Task: estimate the DFT-PBEsol result for InAsO4 (space group Cmmm).
Answer: cell volume per atom 11.1 Å^3/atom

Q: What does HSE03 give for NaCuS (space group P63/mmc)?
A: The cell volume per atom is 18.1 Å^3/atom.